First-principles data

- Ru3Cu (Pmm2), on the lattice of Ru3Pt: LDA DOS within ~0.2 eV of E_F 1.358 states/eV per atom, average v_F 2.589 10⁵ m/s
- monoclinic CN4Nb4Ti (C2/m), +3% uniaxial deformation along [100]: LDA DOS within ~0.2 eV of E_F 0.426 states/eV per atom, energy relative to the unstrained structure 9.878 meV/atom, uniaxial tensile stress (negative in compression) 10.07 GPa
- orthorhombic platinum nickel silicide (PtNiSi2) (Pmn2_1), +3% uniaxial deformation along [010]: PBEsol DOS within ~0.2 eV of E_F 0.287 states/eV per atom, energy relative to the unstrained structure 6.718 meV/atom, uniaxial tensile stress (negative in compression) 4.633 GPa
- tetragonal indium gold oxide (InAuO) (P4/mmm): rSCAN DOS within ~0.2 eV of E_F 0.272 states/eV per atom, average v_F 5.529 10⁵ m/s
- TiW4Ru5 (P4/mmm): PBEsol DOS within ~0.2 eV of E_F 0.830 states/eV per atom
- MnMo3P4 (P-6m2), at 7.5 GPa: r²SCAN DOS within ~0.2 eV of E_F 0.434 states/eV per atom, spin polarization near E_F 5.71 %, maximum atom-resolved spin moment 1.215 μ_B
- trigonal yttrium aluminum silicide (YAl2Si2) (P-3m1), +2.4% strain along the [1-100] axis, no transverse cell relaxation: PBE DOS within ~0.2 eV of E_F 0.318 states/eV per atom, energy relative to the unstrained structure 4.512 meV/atom, uniaxial tensile stress (negative in compression) 2.953 GPa
- Ti4MoAl3 (Cm), -3% biaxial strain in the (100) plane: PBEsol (remark: doubtful: the average over energy may be far from the value at the Fermi level itself, and can even change the other way) DOS within ~0.2 eV of E_F 0.895 states/eV per atom
- hcp technetium (P6_3/mmc), at 10 gigapascals: PBE DOS within ~0.2 eV of E_F 1.008 states/eV per atom, average v_F 5.361 10⁵ m/s
- tetragonal cesium copper arsenide (CsCu4As3) (P4/mmm): LDA DOS within ~0.2 eV of E_F 0.505 states/eV per atom
- rock-salt indium monophosphide: LDA DOS within ~0.2 eV of E_F 0.515 states/eV per atom, average v_F 7.884 10⁵ m/s, modulus of rigidity (Hill average) 39.56 GPa, VRH Young's modulus 103.3 GPa, energy relative to zinc blende 175.8 meV/atom, Hill-averaged Poisson ratio 0.306; vs measured: InP (F-43m): shear modulus = 34 GPa, Young's modulus = 89 GPa; InP (zincblende, F-43m): Poisson's ratio = 0.369 (300 K, stress and strain within {111} plane; derived from measured elastic constants, ultrasonic wave velocity)
- hcp strontium (P6_3/mmc): PBE DOS within ~0.2 eV of E_F 1.374 states/eV per atom, average v_F 2.497 10⁵ m/s